At the r2SCAN+rVV10 level, I4/mmm WSi2(001) on Pm-3m RuAl(110), fit 2 shows a work of separation of 4.33 J/m², a shortest distance across of 2.25 Å and a contact potential of -0.212 eV.